Calculated properties

crystal; space group; system; method; result
ordered Ga0.5Al0.5As0.5P0.5; Pm; -1.5% axial strain in the [010] direction; GFN1-xTB (tight binding); "strain energy E_s 1.484 meV atom⁻¹; σ (uniaxial, tension positive) -1.455 GPa"
cubic perovskite SrNbO3; -; biaxial ε_∥ = -2.4%, (001) plane; PET-OMat-S (machine-learned potential); "strain energy E_s 19.18 meV atom⁻¹; mean in-plane stress σ_∥ (positive = tensile) -9.833 GPa"
ordered ZnS0.5Se0.5; P-4m2; -2.4% (001) biaxial strain, out-of-plane dimension fixed; SevenNet-0+D3(BJ) (machine-learned potential); "strain energy E_s 11.79 meV atom⁻¹; mean in-plane stress σ_∥ (positive = tensile) -3.939 GPa"
h-MgO; P63/mmc; -2.4% biaxial strain in the (11-20) plane, other dimensions held; rigid-ion Morse (force field); "strain energy E_s 12.68 meV atom⁻¹; mean in-plane stress σ_∥ (positive = tensile) -7.928 GPa"